[PBEsol] NaMgSb (P4/nmm), +2% uniaxial strain along [110], other dimensions held (remark: without LO-TO splitting): highest phonon wavenumber at q = 0 (without LO–TO splitting) = 274 1/cm
[PBEsol+DMFT] Au4 Mn1 Te4 (I-42m): largest long-lived d-shell local moment in the paramagnetic state = 4.053 μB, highest instantaneous on-site magnetic moment of the d electrons = 4.128 μB
[evGW0@PBEsol] As2 B1 Ga2 P1 (Imm2): calculated lowest direct band-gap energy E_dir = 1.326 eV
[DD-RSH-CAM] RbNaCdTe2 (C2): calculated Eg = 2.1 eV
[WC] Al1 Au3 Mn2 (P4mm): calculated Eg = 0.0 eV
[LC-ωPBE] Pb1 Se1 Te2 Zn2 (P3m1): calculated lowest direct band-gap energy E_dir = 6.113 eV
[PBEsol] VFe2 (I4/mmm) (remark: doubtful): enthalpy of formation = -0.1 eV atom⁻¹
[PBEsol] Al3MoRu2 (P4/mmm): near-Fermi-level density of states (DOS, window half-width ≈ 0.2 eV) = 0.623 states/eV per atom, shear modulus (VRH average) = 102.0 GPa, Hill-averaged Young's modulus = 262.4 GPa, elastic constant C11 = 319.7 GPa, elastic constant C12 = 155.4 GPa, elastic constant C13 = 152.9 GPa
[r2SCAN] Fe1 Ge2 Rh1 Sr2 (P-4m2) (remark: doubtful: it includes the strain energy of another functional's geometry): enthalpy of formation = -0.4 eV atom⁻¹
[r2SCAN] Mn3TeO6 (trimanganese tellurate) (R-3): net spin moment = 1.5 μB/atom
[r2SCANh] BiOF (bismuth oxide fluoride) (R-3m): calculated Eg = 4.3 eV [experiment: BiOF (matlockite (PbFCl) type, P4/nmm): band gap = 3.6 eV]
[r2SCAN] Ga2 Hf1 Hg1 (P4/mmm): elastic constant C13 = 74.72 GPa, elastic constant C33 = 177.1 GPa, elastic constant C44 = 36.62 GPa, Voigt-Reuss-Hill Poisson ratio ν_VRH = 0.335, isotropic aggregate VP = 3.715 km s⁻¹, transverse sound velocity vt of the polycrystalline aggregate = 1.849 km s⁻¹